HSE06 on r2SCAN geometries run on CdTe (F4̄3m), Na on Cd's site at the perfect screw dislocation, Burgers vector 1/2⟨110⟩, line along ⟨110⟩, core structure: shuffle set, in the middle of a six-membered ring, one defect per 18.5 Å of line (remark: the same calculation in r2SCAN missed its lab check in Si) finished: binding energy to the dislocation (positive if they attract, Fermi level 0.12 eV above the valence band) = 1.49 eV, binding energy to the dislocation (positive if they attract, Fermi level 1.41 eV above the valence band) = 0.60 eV
dielectric-dependent r2SCAN hybrid on r2SCAN geometries run on GaN (P6₃mc), Ca on Ga's site at the perfect basal screw dislocation, Burgers vector 1/3⟨11-20⟩, line along ⟨11-20⟩, core structure: shuffle set, in the middle of a six-membered ring, one defect per 12.7 Å of line (remark: the same calculation in r2SCAN missed its lab check in Si) finished: binding energy to the dislocation (positive if they attract, charge -1) = 1.84 eV
DFT-r2SCAN run on ZnO (P63mc), Hg on Zn's site at the perfect basal screw dislocation, Burgers vector 1/3⟨11-20⟩, line along ⟨11-20⟩, core structure: shuffle set, in the middle of a six-membered ring, one defect per 12.9 Å of line (remark: this method missed its lab check in Si) finished: binding energy to the dislocation (positive if they attract, Fermi level 0.01 eV above the valence band) = 0.67 eV, binding energy to the dislocation (positive if they attract, Fermi level 1.19 eV above the valence band) = 0.67 eV
DFT-r2SCAN run on SiC (F4̄3m), interstitial He at the C core of the Lomer edge dislocation, Burgers vector 1/2⟨110⟩, line along ⟨110⟩, glide plane (001), core structure: 5/7 ring, one defect per 12.3 Å of line (remark: this method missed its lab check in Si; the crystal between the cell's cores is strongly sheared) finished: binding energy to the dislocation (positive if they attract, charge 0) = 1.50 eV
DFT-r2SCAN run on GaAs (F4̄3m), Cu on Ga's site at the perfect screw dislocation, Burgers vector 1/2⟨110⟩, line along ⟨110⟩, core structure: glide set, reconstructed with a double period, one defect per 16.0 Å of line (remark: this method missed its lab check in Si) finished: binding energy to the dislocation (positive if they attract, Fermi level at mid-gap, charge 0 at the core and -2 in the bulk) = 0.56 eV, binding energy to the dislocation (positive if they attract, charge 0) = 1.00 eV, binding energy to the dislocation (positive if they attract, charge -1) = 0.66 eV, binding energy to the dislocation (positive if they attract, charge -2) = 0.42 eV
DFT-r2SCAN run on Si (Fd-3m), interstitial Au at the perfect screw dislocation, Burgers vector 1/2⟨110⟩, line along ⟨110⟩, core structure: glide set, reconstructed with a double period, one defect per 15.4 Å of line (remark: this method missed its lab check) finished: binding energy to the dislocation (positive if they attract, charge +1) = 2.15 eV, binding energy to the dislocation (positive if they attract, charge 0) = 2.41 eV, binding energy to the dislocation (positive if they attract, charge -1) = 2.58 eV
HSE06 on r2SCAN geometries run on InP (F-43m), Mn on In's site at the In core of the perfect 60° dislocation, Burgers vector 1/2⟨110⟩, line along ⟨110⟩, glide plane (111), core structure: glide set, with a 5/7 ring and a single period, one defect per 16.7 Å of line (remark: the same calculation in r2SCAN missed its lab check in Si) finished: binding energy to the dislocation (positive if they attract, charge 0) = 0.51 eV
RPBE on PBEsol geometries run on Au (Fm3̄m), Ti on Au's site at the 1/2⟨110⟩ 60° dislocation, b = 1/2⟨110⟩, line direction ⟨110⟩, slip plane (111), defect spacing of 8.7 Å along the line (remark: the same calculation in r2SCAN missed its lab check in other metals; only the best place tried, as it's hardly bound or is repelled) finished: binding energy to the dislocation (positive if they attract) = -0.06 eV
DFT-r2SCAN run on BAs (F4̄3m), O on As's site at the As core of the 30° Shockley partial, Burgers vector 1/6⟨112⟩, line along ⟨110⟩, glide plane (111), core structure: glide set, with its core atoms paired along the line, one defect per 13.5 Å of line (remark: this method missed its lab check in Si; the clean dislocation would itself be charged; includes the potential of a charged line, which depends on the cell) finished: binding energy to the dislocation (positive if they attract, Fermi level at mid-gap, charge -1 at the core and 0 in the bulk) = 2.65 eV
DFT-r2SCAN run on ZnS (F-43m), Cu on Zn's site at the perfect screw dislocation, Burgers vector 1/2⟨110⟩, line along ⟨110⟩, core structure: shuffle set, in the middle of a six-membered ring, one defect per 15.2 Å of line (remark: this method missed its lab check in Si) finished: binding energy to the dislocation (positive if they attract, charge -1) = 0.27 eV, binding energy to the dislocation (positive if they attract, charge 0) = 0.47 eV
HSE06 on r2SCAN geometries run on Ge (Fd3̄m), In on Ge's site at the Lomer edge dislocation, Burgers vector 1/2⟨110⟩, line along ⟨110⟩, glide plane (001), core structure: 5/7 ring, one defect per 16.1 Å of line (remark: the same calculation in r2SCAN missed its lab check in Si; an electronic state is unsure; the crystal between the cell's cores is strongly sheared) finished: binding energy to the dislocation (positive if they attract, charge -1) = 1.20 eV
DFT-r2SCAN run on AlN (P6₃mc), interstitial Mg at the threading mixed (a+c) dislocation, b = 1/3⟨11-23⟩, line direction [0001], slip plane (11̄00), lowest-energy core found, one defect every 10.0 Å along the line (remark: this method missed its lab check in Si; the core shifts or is rebuilt, so it depends on the defects' spacing; may not be converged with the cell's size) finished: binding energy to the dislocation (positive if they attract, Fermi level at mid-gap, charge 0 at the core and +2 in the bulk) = 5.83 eV, binding energy to the dislocation (positive if they attract, charge +2) = 3.71 eV, binding energy to the dislocation (positive if they attract, charge +1) = 6.83 eV, binding energy to the dislocation (positive if they attract, charge 0) = 9.19 eV, binding energy to the dislocation (positive if they attract, charge -1) = 10.55 eV
HSE06 on r2SCAN geometries run on AlSb (F4̄3m), O on Sb's site at the Sb core of the 90° Shockley partial, Burgers vector 1/6⟨112⟩, line along ⟨110⟩, glide plane (111), core structure: glide set, with the double-period reconstruction, one defect per 17.5 Å of line (remark: the same calculation in r2SCAN missed its lab check in Si; includes the potential of a charged line, which depends on the cell) finished: binding energy to the dislocation (positive if they attract, charge -1) = 2.40 eV
RPBE on PBEsol geometries run on Nb (Im-3m), Co on Nb's site at the 1/2⟨111⟩ screw dislocation, Burgers vector 1/2⟨111⟩, line along ⟨111⟩, one defect per 8.5 Å of line (remark: the same calculation in r2SCAN missed its lab check in other metals; only the best place tried, as it's hardly bound or is repelled) finished: binding energy to the dislocation (positive if they attract) = -0.02 eV
HSE06 on r2SCAN geometries run on GaSb (F4̄3m), Si on Sb's site at the Ga core of the 30° Shockley partial, Burgers vector 1/6⟨112⟩, line along ⟨110⟩, glide plane (111), core structure: glide set, with its core atoms paired along the line, one defect per 17.3 Å of line (remark: the same calculation in r2SCAN missed its lab check in Si; only the best place tried, as it's hardly bound or is repelled; includes the potential of a charged line, which depends on the cell; an electronic state is unsure) finished: binding energy to the dislocation (positive if they attract, charge -1) = -0.02 eV